Simulation summary

formula; system; functional; mean Born effective charge of Dy [e]; mean Born effective charge of Hf [e]; mean Born effective charge of O [e]
polar orthorhombic (Pca21) HfO2 with Dy on 12.5% of the cation sites and compensating vacancies on 3.12% of the O sites; stress-free, one quasi-random Hf28Dy4O62 cell; r²SCAN+rVV10; 3.95; 5.14; -2.58